When infinite-layer SrCuO₂ is calculated with HISS, the mean density of states in a window of roughly ±0.4 eV centred on E_F is 0.137 states/eV per atom. When Co₆HfZr₂Si₆ in I4/mmm is calculated with DFT (r2SCAN), the mean density of states in a window of roughly ±0.4 eV centred on E_F is 0.485 states/eV per atom. When ordered Ta₀.₅Nb₀.₅Ir₂ in P1 is calculated with DFT (PBEsol), the mean density of states in a window of roughly ±0.4 eV centred on E_F is 0.675 states/eV per atom and the excess enthalpy over a mechanical mixture of C2/m TaIr₂ and C2/m NbIr₂ is 0.312 meV/atom. When a Mn substitutional on Co in RhCoZnSn in F4̄3m (25% Mn substitution) is calculated with SCAN+rVV10, the mean density of states in a window of roughly ±0.4 eV centred on E_F is 0.355 states/eV per atom, the degree of spin polarisation around E_F is 1.19 % and the highest spin magnetic moment among all atomic sites is 3.835 μB. When an Ag substitutional on Cu in Sc₄PtCu₂Al in R3̄m (substituted fraction x = 1/8) is calculated with hybrid DFT (HSE06), the mean density of states in a window of roughly ±0.4 eV centred on E_F is 0.509 states/eV per atom. When an Ir substitutional on Rh in RhCo₂Ni₃Al₆ in P4mm (substituted fraction x = 1/4) is calculated with DFT (LDA), the mean density of states in a window of roughly ±0.4 eV centred on E_F is 0.459 states/eV per atom and the highest spin magnetic moment among all atomic sites is 0.004 μB. We ran DFT (PBEsol) on Pt₈Au in I4/mmm and found that its mean density of states in a window of roughly ±0.4 eV centred on E_F is 1.462 states/eV per atom. We ran DFT (PBEsol) on TiPtS3O in Cm and found that its mean density of states in a window of roughly ±0.4 eV centred on E_F is 0.444 states/eV per atom. We ran DFT (PBEsol) on a neutral Pd-on-Co antisite defect (next to 11 Co and 1 Pd) in Co₈Pd in I4/mmm (periodic cell with 27 atoms) and found that its mean density of states in a window of roughly ±0.4 eV centred on E_F is 1.062 states/eV per atom, its degree of spin polarisation around E_F is -61.09 % and its highest spin magnetic moment among all atomic sites is 1.740 μB. When a neutral Sc self-interstitial in Sc₄SbTe₃ in Cmmm (periodic cell with 32 atoms) is calculated with hybrid DFT (HSE06), the mean density of states in a window of roughly ±0.4 eV centred on E_F is 0.527 states/eV per atom. We ran hybrid DFT (HSE06) on TiNiPt2Al2 in Pm (remark: doubtful: the average over energy may be far from the value at the Fermi level itself, and can even change the other way) and found that its mean density of states in a window of roughly ±0.4 eV centred on E_F is 0.504 states/eV per atom. When a Bi substitutional on Si in YSi₂ in P6/mmm (substituted fraction x = 1/16) is calculated with hybrid DFT (HSE06), the mean density of states in a window of roughly ±0.4 eV centred on E_F is 0.431 states/eV per atom.